| Crystal | System | Theory | Remark | Result |
|---|---|---|---|---|
| elementary step Nb(CH3)2* + * → Nb(CH2)(CH3)* + H* on NbSi2(10-12) with Si termination | - | r²SCAN+rVV10//rev-vdW-DF2 | the same calculation in rev-vdW-DF2 missed its lab check; a bond is so stretched that an adsorbate may be little more than its pieces | activation barrier relative to the adsorbed reactant 0.95 eV |
| the reaction SiCl2CH3* → SiClCH3* + Cl* on Si-terminated IrSi(011) (axes b < a < c) | - | RPBE//rev-vdW-DF2 | - | activation barrier relative to the adsorbed reactant 0.05 eV |
| the reaction Al(CH3)3Cl* → Al(CH3)2Cl* + CH3* on W(110) | - | rev-vdW-DF2 | this method missed its lab check; a bond is so stretched that an adsorbate may be little more than its pieces; the barrier may be far too high, as the path may not begin at the reactant's lowest pose; the path may not begin at the reactant's pose | activation barrier relative to the adsorbed reactant 1.53 eV |
| SiOH* → OH* + Si* on Ru(10-11) | - | rev-vdW-DF2 | this method missed its lab check | activation barrier relative to the adsorbed reactant 1.23 eV |
| SiH(CH3)2(a) → SiHCH3(a) + CH3(a) on the iridium (111) surface | - | RPBE//rev-vdW-DF2 | the path may rise further; only an estimate, as no saddle converged; a reactant or product has no intact minimum; further bonds break past the saddle | activation barrier relative to the adsorbed reactant 0.17 eV |
| the reaction cyclo[C(CH2CH3)CH2CHCHCHCH]* → PhEt* + H* on Mo(111) | PhEt: ethylbenzene | r²SCAN+rVV10//rev-vdW-DF2 | the same calculation in rev-vdW-DF2 missed its lab check | activation barrier relative to the adsorbed reactant 0.25 eV |
| reaction Ti(CH3)2Cp2* → Ti(CH3)2(Cp)* + (Cp)* on Si-terminated C54-TiSi2(111) | - | rev-vdW-DF2 | this method missed its lab check; a much lower path may exist; DFT didn't follow the whole path | activation barrier relative to the adsorbed reactant 1.14 eV; transition-state energy referenced to the vapor-phase reactant 0.47 eV |
| reaction Ru(chd)(CO)2* → Ru(chd)(CO)* + CO* on Ru/Si-terminated CsCl-type RuSi(110) | chd: 1,3-cyclohexadiene | RPBE//rev-vdW-DF2 | - | activation barrier relative to the adsorbed reactant 0.11 eV |
| BH2* → BH* + H* on Rh(111) | - | r²SCAN+rVV10//rev-vdW-DF2 | the same calculation in rev-vdW-DF2 missed its lab check; the slab's lower magnetic state isn't used | activation barrier relative to the adsorbed reactant 0.01 eV |
| reaction COOH(a) → CO2(a) + H(a) on RhSi(011) in the MnP structure with Si termination (axes b < a < c) | - | optB88-vdW//rev-vdW-DF2 | the same calculation in rev-vdW-DF2 missed its lab check | activation barrier relative to the adsorbed reactant 0.76 eV |
| loss of one H atom from adsorbed SiHBr to the surface, forming SiBr* and H*, on Si-terminated MoSi2(112) in the tetragonal phase | - | rev-vdW-DF2 | this method missed its lab check; the barrier may be too low, as DFT didn't follow the whole path | activation barrier relative to the adsorbed reactant 0.59 eV |
| CH3NCHC(CH2)O* → CH3NCC(CH2)O* + H* step on the Ni-terminated δ-Ni2Si(100) slab (axes b < a < c) | - | optB88-vdW//rev-vdW-DF2 | the same calculation in rev-vdW-DF2 missed its lab check | activation barrier relative to the adsorbed reactant 0.99 eV |
| elementary step CHNH* + * → CH* + NH* on tetragonal WSi2(112) with Si termination | - | optB88-vdW//rev-vdW-DF2 | the same calculation in rev-vdW-DF2 missed its lab check; the surface itself rearranges | activation barrier relative to the adsorbed reactant 0.85 eV |
| IrAl(110), Al/Ir-terminated: cyclo[C(CCH)CHCHCHCH]* → cyclo[C(CCH)CCHCHCH]* + H* | - | rev-vdW-DF2 | this method missed its lab check | activation barrier relative to the adsorbed reactant 0.55 eV |
| decomposition of chemisorbed or physisorbed CH3NH2 to surface-bound CH3NH and H on Co/Si-terminated CoSi(100) | - | RPBE//rev-vdW-DF2 | - | activation barrier relative to the adsorbed reactant 1.31 eV; transition-state energy referenced to the vapor-phase reactant 0.48 eV |
| bond scission of adsorbed RuH2(PF3)3 that gives RuH2(PF3)2* and PF3* on the Al-terminated (100) surface of RuAl | - | optB88-vdW//rev-vdW-DF2 | the same calculation in rev-vdW-DF2 missed its lab check | activation barrier relative to the adsorbed reactant 0.38 eV |